Computed values

zinc oxide, S-vacancy pair (S_{O}–v_{O}), charge +1, spin 1/2, about Cs symmetry, nucleus: Zn with 3 O at 1.93 to 1.94 Å, 3.07 Å from the atom with the most spin, mean of 2 alike | DD-PBE0 on HSE06 geometries (remark: this charge is never the stable one; the isotropic part lacks core polarization) | isotropic part of the zinc-67 hyperfine coupling 78.1 MHz | Zn-67 anisotropic HFCC A_dip (A∥ = A_iso + 2A_dip) 6.48 MHz